SrCuOS (No. 63) was studied in PBE+U, where its density of states within about 0.2 eV of the Fermi level equals 0.178 states/eV per atom. tetragonal TiRh ((110) in-plane biaxial strain of -1%) was studied in DFT (PBE), where its density of states within about 0.2 eV of the Fermi level equals 1.268 states/eV per atom, its mean Fermi velocity equals 3.479 10⁵ m/s, its energy relative to the unstrained cell equals 2.264 meV/atom and its mean in-plane stress, positive in tension equals -2.292 GPa. Within AM05, delta-tungsten mononitride is found to have a density of states within about 0.2 eV of the Fermi level of 0.514 states/eV per atom and a mean Fermi velocity of 7.054 10⁵ m/s. Within DFT (PBEsol), TiNbC₂ (No. 166) (+1.8% [11̄00]/[112̄0] shear strain) is found to have a density of states within about 0.2 eV of the Fermi level of 0.318 states/eV per atom, a mean Fermi velocity of 6.070 10⁵ m/s, an energy relative to the unstrained cell of 2.293 meV/atom and a shear stress of 3.934 GPa.